Simulation summary

DFT (PBEsol) predicts that Sc2InAl2N5 [C2/m] has a compression modulus of 209 GPa.
MACE-MPA-0 (machine-learned potential) gives Cs4BeP2 [R-3m] a compression modulus of 15 GPa.
DFT (PBEsol) gives ordered Cd0.6Hg0.4S0.8Te0.2 [Imm2] a compression modulus of 56 GPa.
WC predicts that KMg4Sb3 [R-3m] has a compression modulus of 30 GPa.
hybrid DFT (HSE06) gives Fe7Mn [Im-3m] a compression modulus of 146 GPa.
SevenNet-l3i5 (machine-learned potential) gives PtAgCu [P3m1] a compression modulus of 172 GPa.
hybrid DFT (HSE06) predicts that BaRuNiGe2 [I-4m2] has a compression modulus of 69 GPa.
DFT (PBEsol) gives ZrW2Si6 [C222] a compression modulus of 196 GPa.
DFT (PBEsol) gives ordered CdS0.25Se0.25Te0.5 [P-42m] a compression modulus of 48 GPa.
DFT (r2SCAN) predicts that ordered In0.5Al0.5P0.5Sb0.5 [P222_1] has a compression modulus of 62 GPa.
GFN1-xTB (tight binding) gives ordered Ga0.2Al0.8P [I-4m2] a compression modulus of 67 GPa.
DFT (PBEsol) predicts that Ta4Nb2C3 [P31m] has a compression modulus of 261 GPa.
DFT (PBEsol) gives RbKS [P4/nmm] a compression modulus of 18 GPa.
PET-OMat-S+D3(BJ) (machine-learned potential) gives ordered BCl1.5I1.5 [Pm] a compression modulus of 6 GPa.
DFT (PBEsol) gives Ti4NiPd [P4/mmm] a compression modulus of 155 GPa.
EAM (force field) gives NiAg2 [I4/mmm] a compression modulus of 114 GPa.